| formula | space group | system | theory | remark | surface energy σ [J m-2] | expt. |
|---|---|---|---|---|---|---|
| Rb2CaSn2Se4 | C2/m | (0 1 0)-oriented surface, t_film = 6.2 Å | BLYP | doubtful: it includes the strain energy of another functional's geometry | 0.3 | - |
| MgV4GaC2 | P-6m2 | (11-20)-oriented surface, t_film = 4.4 Å | PBEsol | - | 2.7 | - |
| Mn3FeNi2 | P4/mmm | (1 1 0)-oriented surface, t_film = 8.1 Å | PET-OMat-S (machine-learned potential) | - | 2.0 | - |
| Sc2TiRh3 | P4/mmm | (101) surface, 11.9 Å film | r²SCAN | - | 2.1 | - |
| RbHgBiBr6 | P312 | (11-20)-oriented surface, t_film = 11.0 Å | LDA | doubtful: it includes the strain energy of another functional's geometry | 0.3 | - |
| Pt2Pd4In | C2/m | (1 1 0)-oriented surface, t_film = 10.7 Å | HSE06 | doubtful: it includes the strain energy of another functional's geometry | 1.7 | - |
| α-Fe2O3 | - | (11-20)-oriented surface, t_film = 9.4 Å | HSEsol | doubtful: it includes the strain energy of another functional's geometry | 2.4 | Fe2O3 (haematite, R-3c): mean surface energy = 1.357 J/m² (surface free energy in vacuo) |
| Fe2PtNi4 | Cm | (010) surface, 3.9 Å film | PBEsol | - | 2.5 | - |
| Zr2VC | P63/mmc | (11-20)-oriented surface, t_film = 6.4 Å | PBEsol | - | 1.7 | - |
| Ti6PtGe2 | P-62m | (10-10)-oriented surface, t_film = 6.2 Å | GAM | doubtful: it includes the strain energy of another functional's geometry | 2.4 | - |
| InAlP2 | I-42d | (1 1 0)-oriented surface, t_film = 8.0 Å | PBEsol | - | 0.8 | - |
| CaZrP2 | R3m | (11-20)-oriented surface, t_film = 9.4 Å | HSE06 | doubtful: it includes the strain energy of another functional's geometry | 1.2 | - |
| La2O3 | R-3c | (0001)-oriented surface, t_film = 10.3 Å | HSE06 | - | 1.0 | - |
| TaMn2Co3 | Cmmm | (0 1 0)-oriented surface, t_film = 6.2 Å | PBEsol | - | 2.6 | - |
| Pt3Al2 | P63/mmc | (0001)-oriented surface, t_film = 13.0 Å | PBEsol | - | 1.3 | - |
| IrCu3 | R-3m | (11-20)-oriented surface, t_film = 3.9 Å | r²SCAN | - | 2.2 | - |
| Cs3GaF6 | R-3 | (11-20) surface, 6.7 Å film | LDA | doubtful: it includes the strain energy of another functional's geometry | 0.3 | - |
| SrMgSn | Pnma | (100) surface, 4.0 Å film | SCAN+rVV10 | doubtful: it includes the strain energy of another functional's geometry | 0.9 | - |
| Ca4Pt3Ag | R-3m | (10-10) surface, 5.7 Å film | PBEsol | doubtful: the cells may differ in a second way, such as a distortion that only some of them made, so their differences needn't come from the stated change | 0.9 | - |
| CaF2-type NiSi2 | - | (3 1 1)-oriented surface, t_film = 9.8 Å | MACE-MPA-0 (machine-learned potential) | - | 1.4 | - |
| YbCeSe3 | Cmcm | (100) surface, 8.0 Å film | PET-OMat-S (machine-learned potential) | - | 0.7 | - |
| Mg2ZrRh | P4mm | (1 1 0)-oriented surface, t_film = 6.9 Å | r²SCAN | - | 1.3 | - |
| Pb2CdSeTe2 | P3m1 | (11-20)-oriented surface, t_film = 6.6 Å | PBEsol | - | 0.4 | - |
| LaPdNiGe2 | P4/nmm | (1 0 0)-oriented surface, t_film = 6.3 Å | PBEsol | - | 1.4 | - |
| NiSe | P63/m | (0001)-oriented surface, t_film = 7.5 Å | r2SCAN+rVV10 | - | 0.5 | - |
| YNi4GaAl2 | R-3m | (11-20)-oriented surface, t_film = 6.0 Å | LDA | doubtful: it includes the strain energy of another functional's geometry | 1.9 | - |
| RuAsSe | P21/c | (1 0 0)-oriented surface, t_film = 11.2 Å | HSE06 | doubtful: it includes the strain energy of another functional's geometry | 1.2 | - |
| VW8 | I4/mmm | (1 1 0)-oriented surface, t_film = 13.3 Å | r2SCAN+rVV10 | - | 3.8 | - |
| NiAs-type TiSe | - | (11-20)-oriented surface, t_film = 5.0 Å | r²SCAN | - | 0.9 | - |
| Heusler Ni2CuSb | - | (1 1 0)-oriented surface, t_film = 4.2 Å | HSE12s+SOC | doubtful: it includes the strain energy of another functional's geometry | 1.2 | - |
| Ti4Mo3 | Cm | (010) surface, 6.3 Å film | EAM (force field) | - | 1.9 | - |
| Mg2SeTe | I-42d | (1 1 0)-oriented surface, t_film = 8.8 Å | r²SCAN | - | 0.4 | - |